Computed values

With HSE, we obtain for a substitutional tin impurity at the hafnium site in hafnon (hafnium silicate) (charge -1, spin 1/2, about D2d symmetry, nucleus: O with 1 Si at 1.62 Å and 2 Hf at 2.08 to 2.32 Å, 4.59 Å from the atom with the most spin, mean of 4 alike) (remark: this charge is never the stable one) an oxygen-17 hyperfine interaction tensor eigenvalue closest to zero of -8.08 MHz, an intermediate-magnitude principal value of the ¹⁷O hyperfine tensor of -8.15 MHz, a largest-magnitude principal value of the ¹⁷O hyperfine tensor of -12.0 MHz and an A$_{iso}$^core(¹⁷O) of 0.84 MHz.
With HSE06 on r2SCAN geometries, we obtain for a Zn atom (bonded to 4 O; 3.96 Å from the defect) at an O vacancy holding one H (charge +1; as H on metal; the missing O was bonded to 2 In and 1 Ga; nearest metals Ga at 1.7 Å, In at 2.4 Å, In at 2.6 Å, In at 3.3 Å and In at 3.6 Å) in amorphous In-Ga-Zn oxide (In:Ga:Zn = 4:1:1) (remark: such values missed their lab check; a learned potential made the glass) a zinc-67 quadrupolar coupling C_Q of 9.4 MHz.
Calculations on interstitial Ti next to a vacancy of Co in CoSi2 [Fm-3m] (in a hole beside the vacant site) with r2SCAN + defect scattering theory (remark: not checked against measurements; probably only metastable against splitting into two defects) yield a residual resistivity per atomic percent in the dilute limit of 16.2 μΩ cm per at.%.
With r²SCAN, we obtain for diffusion of the interstitial O along the coincidence interface of Al3Sc(111) with N-terminated wurtzite AlN(000-1) (domain-matched at 4:13 surface unit cells, 13.9° twist, AlN carrying strains of 3.2% and 3.2%) (remark: this method missed its lab check; an idealized interface) an E$_{seg}$ relative to the same defect in bulk Al$_3$Sc (negative = bound) of -1.90 eV.
With r2SCAN+rVV10, we obtain for a V atom (in Cl3HOV; bonded to O and 3 Cl, and to O of the surface) of the adsorbed product of the step O-H* + VOCl3 → O-VCl3(OH)* on α-cristobalite SiO2(101) with 4.9 single silanols per nm² (coverage 0.61 per nm²) (remark: the product may have lower forms) an internuclear distance of the vanadium-oxygen bond of 1.68 angstrom, a V-Cl bond length (min) of 2.16 angstrom, a V-Cl bond length (max) of 2.50 angstrom, an interatomic distance of the V-O bond (adsorbate to substrate) of 1.73 angstrom and a height h above the top non-H atom of the adsorbate-free slab of 1.5 angstrom.
With r2SCAN+rVV10, we obtain for polar orthorhombic Hf$_{0.5}$Zr$_{0.5}$O$_2$ (space group 29) with cation-site Ba at 3.12% and compensating O vacancies on 1.56% of the O sublattice ((001) film, +2% biaxial strain, one Zr$_{16}$Hf$_{15}$BaO$_{63}$ SQS) a mean interatomic distance from Ba to its bonded neighbors of 2.616 angstrom.
With r²SCAN, we obtain for the gallium-tungsten pair ($\mathrm{Ga_{Hf}}$–$\mathrm{W_{Hf}}$) in HfZrO$_4$ (HZO) [Pc, No. 7] (ordered alloy, lowest-energy configuration for each charge state) (remark: not checked against measurements) a lowest principal value of the defect elastic dipole, q = +1, Fermi energy at the valence-band maximum (expansion positive) of -12.7 eV, an intermediate principal double-force moment of the defect (elastic dipole, positive = expansive), charge +1, Fermi level at the top of the valence band of -11.0 eV and a P$_1$ in the +1 charge state for E$_F$ = E$_v$ (elastic dipole principal values ordered P$_1$ ≥ P$_2$ ≥ P$_3$, positive for dilatation of the crystal) of 1.1 eV.
With rev-vdW-DF2, we obtain for CH$_3$I adsorbed on Al-terminated D023-ZrAl$_3$(110) (remark: this method missed its lab check) an adsorption energy ΔE$_{ads}$ (exothermic negative) of -0.51 eV and a formation energy referenced to gas-phase CH$_4$, HI and H$_2$ of 0.15 eV.
Calculations on an N atom (bonded to 2 C and Al, and to Hf of the surface; one of 2 alike) of intact adsorbed Al(NMe2)3 on hydroxylated m-HfO$_2$($\bar{1}$11) with terminal and bridging OH coverages of 2.3 and 2.3 nm⁻² (θ = 0.76 nm⁻²) with PBEsol ΔSCF on r2SCAN+rVV10 geometries (remark: its lab check passed, but had no case like this) yield a BE(N 1s) relative to E$_{vac}$ of the surface prior to adsorption (single-line experimental calibration) of 403.09 eV.
With r²SCAN, we obtain for ZnS in the wurtzite structure (stress-free, lowest unconstrained path found for polarization reversal in 48 formula units) (remark: not checked against measurements) an activation barrier for ferroelectric switching of 80.9 meV per formula unit.
With r2SCAN+rVV10, we obtain for polar orthorhombic HfO$_2$ (space group 29) with cation-site Sr at 6.25% and compensating O vacancies on 3.12% of the O sublattice (epitaxial constraint: polar phase (001), biaxial strain -2%, orientation of lowest energy for this phase, 1 SQS, Hf$_{30}$Sr$_2$O$_{62}$) an average Bader charge of Sr of 1.59 e, an average Bader charge of Hf of 2.72 e and an average Bader charge of O of -1.37 e.
Calculations on the reaction AlI* + 2 F* → Al vacancy + AlF2I(g) at a top Al atom (originally bonded to 6 F) on six-coordinate site of α-AlF$_3$(01$\bar{1}$2) (1.92 nm² slab cell) with ωB97M-V//r2SCAN+rVV10 (remark: not checked against measurements) yield an etch product desorption energy of 5.39 eV.
With r2SCAN+rVV10, we obtain for the etch step (*Ge)SiH3 + *Ge-H → *Ge + *Ge + SiH4(g) (SiH4 leaving, with a neighbour's H; once the site has reacted with 2 H2) on Si0.5Ge0.5(100)-(2×1), with one H on each dimer atom (at the Si that starts bonded to H at 1.48, H at 1.48, H at 1.49 and Ge at 2.39 Å, whose 2.39 Å bond breaks, 1.22 nm² cell) (remark: one random arrangement of the alloy) a change in the slab's outward dipole per simulation cell on going from the unreacted surface to the saddle point of 0.10 e Å, a charge q on the reacting Si at the TS geometry by Hirshfeld partitioning of 0.29 e and a charge q on the reacting H at the TS geometry by Hirshfeld partitioning of -0.08 e.
With ωB97M-V/SMD//B3LYP-D4, we obtain for the transition state of the first step of aqueous silicon–nitrogen bond cleavage by H$_2$F$_3$⁻ in the silicon nitride model compound Si(NH$_2$)(OH)$_2$–NH$_2$ (3 further explicit waters, etchant at 1 mol/L, associative path; at this point: Si-F forms and H transfer) a Si–N(leaving group) Wiberg bond index of 0.85, an IAO charge on the central Si atom of 1.85 e, a leaving-nitrogen IAO charge of -1.06 e and a Wiberg bond index of the forming Si–F bond of 0.11.
Calculations on a surface Ta atom (bonded to 5 N, and to N of the adsorbate; 0.5 Å below the adsorbate-free surface's top heavy atom; one of 3 alike) beside intact adsorbed Hf(NMe2)4 on clean, distorted cubic TaN(100) surface (θ = 0.65 nm⁻²) with RPBE ΔSCF on r2SCAN+rVV10 geometries (remark: its lab check passed, but had no case like this; the thin slab distorts; the surface is metastable, as it has a lower form; the slab is probably too thin, so it may be 0.4 eV off) yield a XPS chemical shift of Ta 4f7/2 from the substrate component of -0.14 eV.
With r2SCAN+rVV10, we obtain for the band of the symmetric C-H stretch of CH3 bonded to Si (3 modes per cell) at the reacting site after the step O-H* + SiMe3(NMe2) → O-SiMe3* + HNMe2 on Ge(100)-(2×1), with one OH and one H on each dimer, and every OH on the same side of the row (1.3 nm² cell) (remark: not checked against measurements; the product may have lower forms) an out-of-plane IR intensity per cell of 2.0 km/mol.